compound; symmetry; method; remark; energy of mixing from SrAgBr6 and SrAgI6 in the P-1 structure [meV/atom]
AgBrI5Sr; P1; rev-vdW-DF2; doubtful: it includes the strain energy of another functional's geometry; 9.924